Simulation summary

Compound & Case & Method & Remark & Core-level O 1s binding-energy shift (relative to O bonded to H and C in gaseous Hacac, after adding the adsorbate-free surface's work function) [eV] & Initial-state part of the O 1s shift (relative to O bonded to H and C in gaseous Hacac, after adding the adsorbate-free surface's work function) [eV] & Final-state (screening) part of the O 1s shift (relative to O bonded to H and C in gaseous Hacac, after adding the adsorbate-free surface's work function) [eV] \\
\hline
bare Pt(111) & O atom (bonded to H and C; donating an H bond to O) of intact adsorbed acetylacetone (enol), coverage 0.94 per nm² & r²SCAN ΔSCF on r²SCAN+rVV10 geometries & not checked against measurements & -0.69 & 1.91 & -2.60 \\